{"formula": "YHOSe", "sg": "P21/m", "case": "(010) surface, 11.8 Å film", "xc": "r2SCAN", "IP [eV]": 5.12}
{"formula": "PtLa₂As₂", "sg": "P6₃/mmc", "case": "(101̄0) surface plane, 3.8 Å thick film", "xc": "r2SCAN+D3(BJ)-ATM+SOC", "IP [eV]": 2.84}
{"formula": "Cd₂Mg₂KAs₃", "sg": "R3̄m", "case": "(112̄0) surface plane, 8.8 Å thick film", "xc": "HSE06", "IP [eV]": 4.80}
{"formula": "BaLaNO", "sg": "R3m", "case": "(11-20) surface, 7.5 Å film", "xc": "PBEsol+D3", "IP [eV]": 2.29}
{"formula": "Sr6S5Se", "sg": "C2/m", "case": "(010) surface, 6.4 Å film", "xc": "r2SCAN", "IP [eV]": 3.82}
{"formula": "Zn₃Hg₂Te₅", "sg": "I4̄m2", "case": "(100) surface plane, 6.6 Å thick film", "xc": "PBEsol", "IP [eV]": 4.92}
{"formula": "AlGa₂As₃", "sg": "C2", "case": "(100) surface plane, 6.0 Å thick film", "xc": "PBEsol", "IP [eV]": 5.11}
{"formula": "Na₂FrSbS₄", "sg": "I4̄2m", "case": "(100) surface plane, 11.0 Å thick film", "xc": "r2SCAN", "IP [eV]": 6.00}
{"formula": "AuAsO₄", "sg": "I4̄", "case": "(100) surface plane, 6.0 Å thick film", "xc": "PBEsol", "IP [eV]": 7.60}
{"formula": "Hg₂SeTe", "sg": "P4̄m2", "case": "(100) surface plane, 11.2 Å thick film", "xc": "LDA", "IP [eV]": 5.11}
{"formula": "BeHg4Te5", "case": "(010) film, about 9 Å thick (on the ordered crystal's own axes), with S for the outermost Te", "xc": "HSE12", "IP [eV]": 5.91}
{"formula": "rubidium hafnium chloride", "case": "(10-11) film, ~12 Å slab cut parallel to {111} of the cubic parent structure, with K occupying the outermost Rb sites", "xc": "r2SCAN", "remark": "doubtful: the cells may differ in a second way, such as a distortion that only some of them made, so their differences needn't come from the stated change", "IP [eV]": 7.61}